DFT results

Crystal; Symmetry; Case; Method; Remark; Result
(V_O + H) near the interface of amorphous SiO2 with overlying orthorhombic Hf0.5Zr0.5O2(100); -; 5.7 Å into the amorphous SiO2 from interface 1; HSE06; "one site in one model; includes a wider rearrangement of the stack; the passivant doesn't stay bonded at the defect; not checked against measurements"; binding energy (positive if bound) relative to interstitial H 2.8 Å into the amorphous SiO2 (Fermi level at the VBM of orthorhombic Hf0.5Zr0.5O2) -1.15 eV
monoclinic ZrO2; P2_1/c; lead dopant on a zirconium site (Pb_{Zr}), net spin 1 μB at charge -1 and 0 μB at charge -2; HSE06; "one charge is never the lowest (negative U); such values missed their lab check"; "structural relaxation energy of the q = -1 state from the atomic positions of the q = -2 state 0.98 eV; HR factor, q = -1, starting at the q = -2 geometry 18; effective phonon energy ħΩ in charge state -1, along the -1/-2 configuration coordinate 48 meV; structural relaxation energy of the q = -2 state from the atomic positions of the q = -1 state 1.02 eV; HR factor, q = -2, starting at the q = -1 geometry 19; effective phonon energy ħΩ in charge state -2, along the -1/-2 configuration coordinate 47 meV"
alpha-quartz SiO2; P3221; Al on Si's site next to S on O's site, charge +2, spin 1/2, about C1 symmetry, nucleus: O with 1 Si at 1.61 Å and 1 Al at 1.68 Å, 2.82 Å from the atom with the most spin; PBEsol on HSE06 geometries; -; "isotropic hyperfine parameter a for ¹⁷O -12.1 MHz; electron–nuclear dipolar coupling constant T for ¹⁷O (A∥ = A_iso + 2T) -6.78 MHz; electric quadrupole interaction constant eQV_zz/h of O-17 -3.80 MHz; N↑ − N↓ in the atom's Voronoi cell 0.046 electrons"
an O vacancy with added H near the interface of amorphous HfO2 on amorphous SiO2; -; 2.7 Å into the amorphous HfO2 from interface 1; HSE06; "one site in one model; this method missed its lab check"; A_iso(177Hf) of the atom with the highest spin population, q = 0 17.5 MHz
the gas-phase abstraction W(CH3)6 + O → W(CH2)(CH3)5 + OH; -; -; ωB97X-D3(BJ); -; "C–H interatomic distance for the bond that reacts in the first reactant 1.10 Å; Mayer bond order of the reacting C-H bond in the first reactant 0.94; W partial charge in the first reactant (Hirshfeld scheme) 0.64 e; q(C) at the reaction center of reactant 1 (Hirshfeld) -0.24 e"
reaction [CH3][N]1[SiH]2[N]([CH3])[C]12[CH3]* → [CH3][N]1[Si]2[N]([CH3])[C]12[CH3]* + H* on Ni/Si-terminated NiSi(010) (axes b < a < c); -; -; harmonic transition-state theory on rev-vdW-DF2; "this method missed its lab check on barriers; a pose with a barely broken bond is lower; it probably has a faster way to split"; "base-10 logarithm of the forward reaction rate constant in s⁻¹ at 200 °C 10.1; base-10 logarithm of the forward reaction rate constant in s⁻¹ at 300 °C 11.3; base-10 logarithm of the forward reaction rate constant in s⁻¹ at 400 °C 12.1"
gas-phase dissociative electron attachment e⁻ + NbCl5(NMe3) → NbCl4(NMe3) + Cl⁻; -; -; B2GP-PLYP-D3(BJ)//ωB97X-D3(BJ); not checked against measurements; thermochemical threshold E_th(0 K) -0.64 eV
reaction NiCp(NO)* → Ni(cyclo[CCHCHCHCH])(NO)* + H* on Ni-terminated δ-Ni2Si(100) (axes b < a < c) precovered with 13.4 Si per nm²; -; 1.05 nm² cell; harmonic transition-state theory on rev-vdW-DF2; "this method missed its lab check on clean surfaces' barriers; an adsorbed state may be short-lived; the surface itself rearranges; may be too fast, as any rise to the separated fragments isn't counted"; "base-10 logarithm of the forward reaction rate constant in s⁻¹ at 200 °C -4.8; base-10 logarithm of the forward reaction rate constant in s⁻¹ at 300 °C -1.8; base-10 logarithm of the forward reaction rate constant in s⁻¹ at 400 °C 0.3"
HfO2; Pca2_1; carbon dopant on an oxygen site adjacent to a fluorine dopant on an oxygen site (C_{O}–F_{O}), charge 0, spin 1/2, on the O site with 3 Hf at a mean 2.10 Å and the O site with 4 Hf at a mean 2.18 Å, about C1 symmetry, nucleus: F with 3 Hf at 2.19 to 2.29 Å and 1 O at 2.44 Å, part of the defect, 2.79 Å from the atom with the most spin; r2SCAN on HSE06 geometries; "this charge is never the stable one; the electron may be partly the host's own"; N↑ − N↓ in the atom's Voronoi cell 0.000 electrons
indium gallium oxide (amorphous, 1 In per 2 Ga); -; "Ga atom (bonded to 4 O; 2.77 Å from the defect) at interstitial H (charge +1; as a hydroxyl; nearest metals Ga at 2.5 Å, Ga at 2.6 Å, Ga at 2.8 Å, Ga at 2.9 Å and In at 3.1 Å)"; r²SCAN; "such values missed their lab check; a learned potential made the glass; includes a lasting rearrangement of the glass; the sign means little, as η is near 1"; "⁷¹Ga quadrupole coupling constant (C_Q) 17.8 MHz; η_Q 0.98"
t-phase ZrO2 (space group P42/nmc) with 3.12 cation% Ca and 3.12 cation% W; -; stress-free, one quasi-random Zr30CaWO64 cell; r²SCAN; not checked against measurements; "min(a_pc, b_pc, c_pc) 5.101 Å; intermediate pseudocubic lattice parameter 5.105 Å; longest pseudocubic lattice constant 5.250 Å"
OH-terminated α-Al2O3(0001) with a bridging-OH coverage of 15.3 per nm²; -; "reaction O-H* + O-Co(C5H5)* → (O)2Co* + CpH (later ligand exchange; following O-H* + CoCp2 → O-Co(C5H5)* + CpH; the grafted Co is bonded to one O and two OH of the surface), 1.37 nm² cell"; HSE06-D3(BJ)//r2SCAN+rVV10; "r2SCAN+rVV10 missed its lab check on barriers; a spin crossing wasn't calculated; the path ends above the lowest product, and the step's own rise may be far lower; the reference surface isn't in its lowest form; the surface rearranged as it relaxed"; ΔE‡_overall, largest rise from any state to a subsequent one, desorption step included 2.55 eV
h-BN; -; silicon dopant on a boron site (Si_{B}), at the measured lattice, charge 0, spin 1/2, about C3v symmetry, nucleus: B with 3 N at 1.43 to 1.46 Å, 2.63 Å from the atom with the most spin, mean of 6 alike; r2SCAN on HSE06 geometries; -; "e²qQ/h for ¹¹B 3.71 MHz; N↑ − N↓ in the atom's Voronoi cell 0.008 electrons"
bismuth cluster (n = 5) on a bare MgO(100) substrate; -; unreacted with the surface; r2SCAN+rVV10; "this method missed its lab check; the flat form isn't level"; heaped or upright minus flat-lying energy difference -0.68 eV
indium zinc oxide (amorphous, 1 In per 1 Zn); -; "O atom (bonded to 1 In and 2 Zn; to 2 In and 2 Zn without the defect; 3.81 Å from the defect) at interstitial H (charge -1; as a hydroxyl; nearest metals Zn at 2.4 Å, Zn at 2.5 Å, Zn at 2.8 Å, Zn at 2.8 Å and Zn at 2.8 Å)"; r²SCAN; "not checked against measurements; a learned potential made the glass; it may ionize in a larger cell; metals trap two of the electrons, and in HSE06 such forms are almost never as stable as charge +1; without the cell's charged background, about 0.2 eV higher per unit of positive charge; with the core hole its sign may differ"; "O 1s binding energy shift without final-state effects, relative to the O average in the defect-free film -0.18 eV; initial-state O 1s core-level shift (CLS) from the same atom's binding energy in the pristine structure -0.32 eV"
an O dangling bond (backed by one Si) with added CH3 near the interface of SiO2 on Si0.75Ge0.25(001) strained to Si; -; 5.4 Å into the amorphous SiO2 from interface 1; r²SCAN; "one site in one model; shallow levels aren't counted; a lower structure may be missing"; charge state stable throughout the band gap of Si0.75Ge0.25 0.00 e